- B at the Σ9 (221)[1-10] symmetric tilt grain boundary in bcc Mo, one solute atom per 0.89 nm²: PBEsol (remark: only its sign in r2SCAN was checked against measurements) change in ideal work of separation per segregant atom, Rice-Wang thermodynamic model, segregant at its most favourable site on either fracture surface (negative if embrittling) 0.66 eV
- OH-terminated amorphous SiO₂ (4.1 OH nm⁻²), reaction O-H* + Ru(tmm)(CO)3 → O-Ru(CO)3(tmm·H)* (Ru(tmm)(CO)3 = tricarbonyl(trimethylenemethane)ruthenium) at a full inhibitor layer of butyltrihydroxysilane (bound by Si(nBu)(OH)3 + H* → SiC4H11O2* + H2O; 2.8 per nm²), 1.45 nm² surface unit cell: HSE06-D3(BJ)//r2SCAN+rVV10 (remark: not checked against measurements; from a constrained structure, not a true saddle; one patch of a glass that a learned potential made; the slab has a lower form; the true top may be higher) apparent barrier (transition state vs. separated reactants) 0.11 eV, reaction barrier from the adsorbed state 0.78 eV, change in transition-state energy due to the inhibitor (inhibited − uninhibited, most favorable site on each) -0.01 eV
- low-density amorphous InGaZnO₄ (4.75 g/cm³), O atom (of a hydroxyl; neighbours Zn at 2.11 Å (which has 3 O), In at 2.16 Å (5 O), Ga at 2.28 Å (5 O); H at 0.965 Å; 0.97 Å from the defect) at interstitial H (charge -1; as a hydroxyl; nearest metals Zn at 2.6 Å, In at 2.7 Å, Ga at 2.7 Å, Zn at 2.8 Å and Ga at 2.9 Å): HSE06 ΔSCF on r2SCAN geometries (remark: a learned potential made the glass; metals trap two of the electrons, and in HSE06 such forms are almost never as stable as charge +1; includes a lasting rearrangement of the glass; without the cell's charged background, about 0.2 eV higher per unit of positive charge) O 1s chemical shift in binding energy, referenced to the average of all O sites in the defect-free film 1.26 eV
- a free-standing (01-12) film of 8 cation layers cut from α (corundum, R-3c) Ga2O3, indexed on a 5.0 × 5.0 × 13.4 Å cell, with 3 H2O taken up on each face per 27 Å² cell: r2SCAN+rVV10 (remark: not checked against measurements) distance between cation planes 1 and 2, counting inward from the surface (average of top and bottom faces) 1.633 Å, distance between cation planes 2 and 3, counting inward from the surface (average of top and bottom faces) 2.072 Å, distance between cation planes 3 and 4, counting inward from the surface (average of top and bottom faces) 1.536 Å, distance between cation planes 4 and 5, counting inward from the surface (average of top and bottom faces) 2.098 Å
- CeCo4B4-type Rh₄YB₄, DFT-r2SCAN optimised crystal structure: HSE06 + Boltzmann transport with a constant relaxation time (remark: the same calculation in r2SCAN missed its lab check on Hall coefficients for a constant mean free path) weak-field ordinary Hall coefficient at 295 K with the magnetic field along the a axis -1.17 ×10⁻¹⁰ m³/C, ordinary weak-field Hall coefficient at 295 K with the field along the c axis (negative for electron-like carriers) -3.41 ×10⁻¹⁰ m³/C, direction-averaged ordinary low-field Hall coefficient RH at 295 K (negative for electrons) -1.92 ×10⁻¹⁰ m³/C
- In-Ga-Zn oxide (amorphous, 1:1:4 metal atomic ratio), Zn atom (bonded to 4 O at 1.95 to 2.04 Å), non-defective cell, melt-quench realization 4: LAK on r2SCAN geometries (remark: such values missed their lab check; a learned potential made the glass) ⁶⁷Zn quadrupolar coupling constant C_Q 20.2 MHz
- Ta (tantalum) [Im3̄m, cubic], random distribution of Si on the Ta sublattice, N_defects/N_sites = 12.0/100: r2SCAN on PBEsol geometries electronic density of states at the Fermi energy, N(EF) 0.89 states/(eV atom)
- Σ21 (541)[-111] symmetric tilt grain boundary in bcc Nb: PBEsol + Landauer transport (remark: the same calculation in r2SCAN missed its lab check) Sharvin-corrected specific resistance 0.503 fΩ m², mean electron reflection probability 48.7 %, Landauer conductance divided by cross-sectional area 0.9692 ×10¹⁵ S/m²